TaMoSe3Te in P3m1 by rVV10 => density 7.603 g/cm3, nearest-neighbor distance averaged over all atoms 2.637 angstrom, a-axis lattice constant 3.489 angstrom, c lattice constant 13.29 angstrom, mean distance d_avg of the 6 nearest atoms from the Mo site 2.671 angstrom
Cd5HgS6 in P3m1 by GGA-PBEsol => density 5.325 g/cm3, nearest-neighbor distance averaged over all atoms 2.524 angstrom, a-axis lattice constant 4.130 angstrom, c lattice constant 20.16 angstrom, mean distance d_avg of the 4 nearest atoms from the S site 2.526 angstrom
rhombohedral Li2MgO6Si2 in R-3, external pressure of 12 GPa by GGA-PBE => density 3.486 g/cm3, nearest-neighbor distance averaged over all atoms 1.821 angstrom, d_min(Li–first shell) 1.989 angstrom, longest Li–neighbour distance in the first coordination sphere 1.989 angstrom, volumetric change -21.65 %
cubic thorium dioxide (ThO2) in Fm-3m, biaxial ε∥ = +2%, (001) plane by r²SCAN => density 9.702 g/cm3, nearest-neighbor distance averaged over all atoms 2.449 angstrom, d_min(Th–first shell) 2.449 angstrom, longest Th–neighbour distance in the first coordination sphere 2.449 angstrom, strain component in the direction normal to (001) -1.165 % [measured: unstrained ThO2 (fluorite, Fm-3m): density = 10 g/cm³ (theoretical density)]
cubic GeLiPt2 in Fm-3m by GGA-PBEsol => density 14.27 g/cm3, nearest-neighbor distance averaged over all atoms 2.609 angstrom, a-axis lattice constant 6.024 angstrom, mean distance d_avg of the 8 nearest atoms from the Pt site 2.609 angstrom
monoclinic AgBiCl4 in C2/m by PBE+D3(BJ) => density 4.602 g/cm3, nearest-neighbor distance averaged over all atoms 2.724 angstrom, a-axis lattice constant 11.81 angstrom, b-axis lattice constant 4.033 angstrom, c lattice constant 7.040 angstrom, lattice angle β of the conventional cell 99.28 deg
hexagonal As3La3SSr in P-6m2 by GGA-PBEsol => density 4.797 g/cm3, nearest-neighbor distance averaged over all atoms 2.907 angstrom, a-axis lattice constant 5.084 angstrom, c lattice constant 11.77 angstrom, mean distance d_avg of the 3 nearest atoms from the Sr site 2.935 angstrom
TaReS2Se2 in R3m by PBE+D3(BJ) => density 8.716 g/cm3, nearest-neighbor distance averaged over all atoms 2.468 angstrom, a-axis lattice constant 3.319 angstrom, c lattice constant 35.30 angstrom, mean distance d_avg of the 6 nearest atoms from the Ta site 2.520 angstrom